GaMgNi (space group Amm2); PET-OMat-S (machine-learned potential) (remark: without LO-TO splitting); highest phonon wavenumber at q = 0 (without LO–TO splitting): 347 cm^-1
HfMg6O8 (space group Fm-3m), cell parameters taken from Mg6GeO8; TASK; computed energy band gap: 7.01 eV
VNbN (space group P31m); DFT (r2SCAN); volume per atom: 11.9 A^3/atom
Zr4Lu (space group I4/m); PET-OMat-S (machine-learned potential); K0: 73 GPa